When the (100) surface of stannite Cu2HgGeTe4 [I-42m] (12.3 Å film) is calculated with LDA, the conduction band minimum below the vacuum level is 4.84 eV.
We ran HSE12s on a neutral vanadium-on-Cr antisite defect (site 3 of 3) in V3Cr5 [Cmmm] (simulation box of 32 atoms) and found that its D(E) averaged from about 0.4 eV below to about 0.4 eV above E_F is 0.653 states/eV per atom.
We ran r2SCAN+rVV10 on TlAsS2 [P-1] and found that its calculated E_g (direct) is 1.467 eV. Experiment gives TlAsS2 (lorandite, P21/c) a band gap of 1.8 eV.
We ran HISS+SOC on BaSrF2(11-20) surface [R-3m] (8.8 Å thick film) and found that its workfunction is 2.21 eV.